DFT results

HSE run on Ba(N₃)Cl(001) surface (space group P2₁/m, no. 11), top layer N, then 2 N, from the bulk band edges finished: ionization potential = 6.81 eV
r2SCAN with HSE06 band edges run on orthorhombic La₂TiO₅, Laᵢ center, in the growth that favours it most (remark: further charges may be stable) finished: formation energy with Fermi level in mid gap = -1.41 eV
r²SCAN run on Sr2Bi2O5 (space group Pnma), (100) surface, ending in O over Bi finished: calculated gap at face = 2.67 eV
PBE0 run on monoclinic zirconia (space group P2₁/c, no. 14), Ti_Zr–La_Zr pair (remark: the host may rearrange around La_Zr–Ti_Zr(+1); the host may rearrange around La_Zr–Ti_Zr(+2)) finished: transition level above valence band (+2/+1) = 0.65 eV
HSE run on 8H-SiC (space group P63mc), (10-10) surface, ending in SiC (out of Si3C3) over Si2C2 (out of Si3C3) and Si2C2, from the bulk band edges finished: electron affinity = 3.64 eV [experimental value: SiC (α (hexagonal), P63mc): electron affinity = 3.3 eV]
HSE run on C₄H₄O₄Pb (space group P2₁/c, no. 14) finished: calculated layer band gap = 4.69 eV
r²SCAN run on ordered ZnGe₀.₅Si₀.₅N₂(101̄) surface (space group P2₁, no. 4), top layer N (out of ZnN), then Zn (out of ZnN) and Zn, from the bulk band edges finished: ionization potential = 6.71 eV
HSE run on α-tin monoxide, V_Sn–Ga_Sn pair finished: binding energy (positive if they attract) (Ga_Sn(+1) + v_Sn(-2) → Ga_Sn–v_Sn(-1)) = 0.95 eV
r2SCAN with HSE06 band edges run on HfNb₃O₆ (space group R3̄, no. 148), Hᵢ center, in the growth that favours it most finished: formation energy with Fermi level at valence band top (charge +1) = -0.49 eV
r2SCAN+rVV10 run on CsCeSiS4 (space group Pnma), (110) surface, ending in S (out of 3 S) over Cs, 2 S (out of 3 S), Si, CeS, CeS, Si and 3 S finished: moment within spheres of topmost atoms (Ce) = 1.00 μB
r²SCAN run on MgCo₂B₂(101) surface (space group I4/mmm, no. 139), top layer half a layer of Mg, then Co finished: surface energy = 2.78 J/m²
r²SCAN run on In0.5Al1.5O3 (space group R-3c), random alloy finished: mixing energy = 85.5 meV/atom, interaction parameter = 1.140 eV per shared site, density = 5.08 g/cm³, volume above Vegard's law = 0.9 %
r²SCAN run on L12 TiRh₃, Rh_Ti + Ti_Rh antisite pair, charge: 0 finished: energy to exchange two nearby atoms = 1.84 eV
r²SCAN run on Na2UO4 (space group Pbam), (010) surface, ending in NaO over O, from the bulk band edges finished: electron affinity = 3.12 eV
r2SCAN with HSE06 band edges run on barium antimonate (space group P3̄1m, no. 162), K_Ba center finished: transition level above valence band (0/-1) = 1.27 eV, transition level below conduction band (0/-1) = 3.56 eV
r²SCAN run on α-gallium nitride, S_N–Li_Ga pair finished: lowest energy found relative to the nearest pair (charge -1, 3.23 Å apart) = 0.73 eV, lowest energy found relative to the nearest pair (charge -1, 3.73 Å apart) = 0.89 eV, lowest energy found relative to the nearest pair (charge -1, 3.74 Å apart) = 0.92 eV, lowest energy found relative to the nearest pair (charge -1, 4.54 Å apart) = 0.93 eV
r²SCAN run on CdPtGeO5 (space group C2/c) finished: calculated band gap = 1.03 eV
r2SCAN+rVV10 with HSE06 band edges run on C17H17ClN2O3 (space group P-1), F on O's site, site 2i at 0.21 0.91 0.35, in equilibrium with the phases into which the crystal would decompose finished: formation energy with Fermi level in mid gap = 2.38 eV
r²SCAN run on IGZO (space group P2/m, no. 10), V_O–V_Ga pair, an ordered alloy (remark: v_Ga can rearrange into a lower defect) finished: binding energy (positive if they attract) (v_Ga(-3) + v_O(+2) → v_Ga–v_O(-1)) = 3.19 eV
r²SCAN run on Sr₂Mn₃Bi₂O₂(110) surface (space group I4/mmm, no. 139), top layer MnO₂ (out of Mn₂O₂), then Sr₂MnBi₂ finished: work function = 3.41 eV
r²SCAN run on V₃Se₄ (space group C2/m, no. 12), isolated Sn impurity (remark: it replaces V; with a chemical potential of -1.92 eV for the replaced atom) finished: heat of solution from its element = 0.37 eV
r²SCAN run on Ba₂MgGa₃Al₄(100) surface (space group P4̄m2, no. 115), top layer BaMgGaAl₂, then BaGa₂Al₂ finished: work function = 3.41 eV
r2SCAN+U run on manganese(IV) selenite(010) surface (space group P2₁/c, no. 14), top layer O, then O, Se, O and Mn finished: surface energy = 0.85 J/m²
r2SCAN+rVV10 with HSE06 band edges run on 2H-tungsten diselenide, C_Se center (remark: further charges may be stable) finished: zero phonon line (hole capture at charge -1) = 0.80 eV, relaxation energy (hole capture at charge -1) = 0.05 eV, emission peak if radiative (hole capture at charge -1) = 0.75 eV, emission width at 300 K (hole capture at charge -1) = 0.12 eV